Computed values

orthorhombic Fe2CoNi5 (No. 47) was studied in PBEsol, where its longest distance from Co to its first shell of neighbours equals 2.473 Å. monoclinic CoPt2Ni8 (No. 12) (ε_biax = -1% in the (010) plane) was studied in PBEsol, where its longest distance from Co to its first shell of neighbours equals 2.504 Å and its strain normal to the (010) plane equals 1.211 %. Within PBEsol, monoclinic Fe2CoMn3 (No. 10) (ε_biax = -1.5% in the (010) plane) is found to have a longest distance from Co to its first shell of neighbours of 2.442 Å and a strain normal to the (010) plane of 0.783 %. Within r2SCAN, monoclinic PdCo3SiGe3 (No. 8) (ε_biax = -0.8% in the (100) plane) is found to have a longest distance from Co to its first shell of neighbours of 2.798 Å and a strain normal to the (100) plane of 0.952 %. Within r2SCAN, Y2CoMnCSi2 (Cm) (-1% uniaxial strain along [001]) is found to have a longest distance from Co to its first shell of neighbours of 1.825 Å and a mean transverse strain of 0.248 %. orthorhombic V6MnCo (No. 65) was studied in r2SCAN, where its longest distance from Co to its first shell of neighbours equals 2.534 Å. monoclinic La4CoAg2 (No. 12) (at 4 GPa) was studied in PBEsol, where its longest distance from Co to its first shell of neighbours equals 2.521 Å and its change in volume equals -10.59 %. FeCoNi2B4 (Pm) (-1.5% uniaxial strain along [100]) was studied in r2SCAN, where its longest distance from Co to its first shell of neighbours equals 2.133 Å and its mean transverse strain equals 0.497 %.